Simulation summary

r²SCAN predicts that Ba2ZrSnO6 (space group P4/mmm, no. 123) (+1.2% (001) biaxial strain) has a m_h* (harmonic average over directions) of 1.413 m₀.

DFT-LDA gives Sr2TiMnO6 (space group Fm-3m) (remark: not the ground state; doubtful) a m_h* (harmonic average over directions) of 2.704 m₀.

DFT-LDA predicts that hexagonal LiO (space group P63/mmc) has a m_h* (harmonic average over directions) of 2.640 m₀.

r2SCAN+rVV10 gives Sc3YB2N6 (space group Cm) (-2% biaxial strain in the (100) plane) (remark: doubtful) a m_h* (harmonic average over directions) of 1.467 m₀.

vdW-DF-cx gives HfZrO4 (space group Pmmn, no. 59) (+1% (001) biaxial strain) (remark: doubtful) a m_h* (harmonic average over directions) of 1.467 m₀.

GGA-PBEsol gives Na2GeO3 (space group Cmc21) (-1.5% biaxial strain in the (001) plane) a m_h* (harmonic average over directions) of 3.377 m₀, an energy difference ΔE with respect to the unstrained lattice of 2.526 meV atom⁻¹ and an average in-plane normal stress (+ tensile, − compressive) of -1.889 GPa.

optB88-vdW predicts that ScSbSe2Te (space group R3m, no. 160) has a m_h* (harmonic average over directions) of 0.263 m₀, a Voigt–Reuss–Hill shear modulus of 21.98 GPa, an isotropic Young's modulus in the Voigt–Reuss–Hill (VRH) scheme of 54.87 GPa, an elastic constant C11 of 81.51 GPa and an elastic constant C12 of 24.94 GPa.

GGA-PBE predicts that tetragonal perovskite BaTiO3 (pressure: 2.5 GPa) (remark: doubtful) has a m_h* (harmonic average over directions) of 1.206 m₀.

GGA-PBEsol predicts that ScGa2In3N6 (space group C2/m, no. 12) (+3% uniaxial deformation along [001], cell otherwise fixed) (remark: doubtful) has a m_h* (harmonic average over directions) of 0.609 m₀.

revTPSS predicts that Mg3Sc2N4 (space group C2/c, no. 15) (fixed Mg3Al2N4 cell) has a m_h* (harmonic average over directions) of 0.758 m₀.

r²SCAN predicts that BSbO4 (space group P3121, no. 152) (remark: doubtful) has a m_h* (harmonic average over directions) of 2.985 m₀.

GGA-PBEsol predicts that SnSi6Ge7 (space group R3, no. 146) (-0.8% (0001) biaxial strain) (remark: doubtful: the result may have an error that comes from the set-up or the analysis) has a m_h* (harmonic average over directions) of 0.138 m₀.